Computed values

* Pd<sub>15</sub>P<sub>2</sub> (space group R-3, rhombohedral), (11-20) surface plane: r2SCAN+rVV10 specific surface energy 1.9 J/m^2
* Tc<sub>2</sub>Al (space group I4/mmm, tetragonal), (103) surface plane: r²SCAN specific surface energy 2.8 J/m^2
* La<sub>3</sub>AsN<sub>2</sub> (space group Pmmn, orthorhombic), (001) surface plane: r²SCAN specific surface energy 0.7 J/m^2
* SrCaGe (space group Pnma, orthorhombic), (100) surface plane: r2SCAN+rVV10 specific surface energy 0.8 J/m^2